Formula & Case & Method & Remark & Quadrupole coupling C_Q of ¹⁷O [MHz] \\
\hline
amorphous phase of InGaZnO$_4$ (3 K/ps quench) & O atom (bonded to 2 In and 1 Ga; 2.75 Å from the defect) at interstitial H (charge -1; as H on metal; nearest metals In at 1.8 Å, Ga at 2.7 Å, Zn at 2.9 Å, Ga at 2.9 Å and In at 2.9 Å) & LAK on r2SCAN geometries & such values missed their lab check; a learned potential made the glass; usually not the lowest form at this charge; includes a lasting rearrangement of the glass & 4.27 \\